At the r²SCAN ΔSCF on r²SCAN+rVV10 geometries level, a C atom (in C2H6Al; bonded to 3 H and Al) of reacted AlMe3 (split into C2H6Al (on Ni and Si) and CH3 (on Si)) on clean (010)-oriented NiSi surface (Pnma convention, b shorter than a and c) (θ = 0.89 nm⁻²) (remark: not checked against measurements; the thin slab distorts; the surface is metastable, as it has a lower form; other products may be lower) shows a core-level C 1s binding-energy shift (relative to C bonded to 3 H and Al in gaseous AlMe3, after adding the adsorbate-free surface's work function) of -1.48 eV, an initial-state part of the C 1s shift (relative to C bonded to 3 H and Al in gaseous AlMe3, after adding the adsorbate-free surface's work function) of 0.41 eV and a final-state (screening) part of the C 1s shift (relative to C bonded to 3 H and Al in gaseous AlMe3, after adding the adsorbate-free surface's work function) of -1.89 eV.
According to rev-vdW-DF2, the surface reaction CH₃NH_ads → CH₃N_ads + H_ads on single-crystal Ru(10-15) (remark: not checked against measurements) has a reaction energy (each species adsorbed separately) of -0.25 eV.
At the r²SCAN-D4//ωB97X-D3(BJ) level, the gas-phase dissociative ionization e⁻ + MoCl3(NMe2) → MoCl2(NMe2)⁺ + Cl + 2 e⁻ (remark: not checked against measurements) shows a thermochemical threshold energy at 0 K of 11.07 eV.
At the HSE06-D3(BJ)//r²SCAN+rVV10 level, the etch step (*O)2SiF2 + HCl(g) + H2O(g) → (*O)SiClF2 + *OH + H2O(g) (HCl breaking the Si-O back bond, with H2O as the proton's relay) on geminal-silanol-terminated α-quartz SiO₂(0001) (9.7 OH nm⁻²) (1.44 nm² slab model) (remark: not checked against measurements; a better way to the gas may need less) shows a desorption energy of the gaseous product of 0.56 eV.
At the ωB97M-V/SMD//B3LYP-D4 with no outer waters level, the aqueous conversion of [Cu(C2H3N3)(H2O)5]²⁺ (octahedral, doublet, ligand bound by 1 ring N, protonated at ring N) to [Cu(C2H3N3)(H2O)4]²⁺ (square pyramidal, doublet, ligand bound by 1 ring N, protonated at ring N) (balanced by liquid water; ligand, in any protonation state: 1,2,3-triazole) (remark: not checked against measurements) shows a standard Gibbs energy change at 25 °C of 8.6 kJ/mol.
According to r²SCAN, a Ga atom (bonded to 4 O; 2.80 Å from the defect) at interstitial H (charge -1; as a hydroxyl; nearest metals Ga at 2.4 Å, Zn at 2.5 Å, Zn at 2.5 Å, Ga at 2.8 Å and In at 3.0 Å) in amorphous In-Ga-Zn-O (In:Ga:Zn = 1:4:1) (remark: not checked against measurements; a learned potential made the glass; it may ionize in a larger cell; metals trap two of the electrons, and in HSE06 such forms are almost never as stable as charge +1; without the cell's charged background, about 0.2 eV higher per unit of positive charge; with the core hole its sign may differ) has an initial-state Ga 1s binding-energy shift (relative to its element's mean in the defect-free film) of -0.12 eV and an initial-state Ga 1s binding-energy shift (relative to the same atom without the defect) of 0.16 eV.
According to CCSD(T)//ωB97X-D3(BJ), gaseous GaH3(PMe3) (name: trihydrido(trimethylphosphine)gallium) (remark: not checked against measurements) has a vertical ionization energy of 9.58 eV and an adiabatic ionization energy (the cation is in loosely held pieces) of 7.62 eV.
At the HSE06 ΔSCF on r²SCAN geometries level, an In atom (with a share of the trapped electrons; neighbours O at 2.14, 2.18, 2.18 and 2.59 Å; nearest metal Zn at 2.64 Å; 2.88 Å from the defect) at an O vacancy holding one H (charge -1; as H on metal; the missing O was bonded to 1 Ga and 2 Zn; nearest metals Ga at 1.8 Å, Zn at 2.1 Å, Zn at 2.6 Å, In at 2.9 Å and Ga at 3.1 Å) in a-InGaZnO₄ (low density, 5.53 g/cc) (remark: not checked against measurements; a learned potential made the glass; the structure isn't a minimum in HSE06; it may ionize in a larger cell; metals trap two of the electrons, and in HSE06 such forms are almost never as stable as charge +1; includes a lasting rearrangement of the glass; without the cell's charged background, about 0.2 eV higher per unit of positive charge) shows a core-level In 3d binding-energy shift (relative to its element's mean in the defect-free film) of -0.79 eV.